compound & system & method & remark & reaction energy (from the separated reactants to the adsorbed products) [eV] \\
\hline
bare W(110) slab & reaction Hf(NEtMe)4 → C12H31HfN4* + H* (by C-H scission; Hf(NEtMe)4 = tetrakis(ethylmethylamido)hafnium) at a full inhibitor layer of acetylacetone (enol) (bound by Hacac → C5H7O2* + ½ H2; 2.7 per nm²), less one molecule per cell,, simulation cell cross-section 1.48 nm² & rev-vdW-DF2//r2SCAN+rVV10 & not checked against measurements; other bonds change too & -1.15 \\